DFT results

Crystal & Symmetry & Case & Theory & Result \\
\hline
MgSiAs$_{0.733}$P$_{1.267}$ & I-42d, tetragonal & random-alloy phase & hybrid DFT (HSE06) & computed band gap 1.87 eV \\
(001)-oriented Ta$_2$Ru surface & I4/mmm, tetragonal & terminated by a half-occupied layer of Ru, with Ta beneath & DFT (r2SCAN) & Ru surface-atom displacement along the outward normal, referenced to the slab center -0.29 Å \\